* Sn2PtS2Se4 (Cm, monoclinic), nanosheet, 2 monolayers: vdW-DF-cx calculated band-gap energy 0.72 eV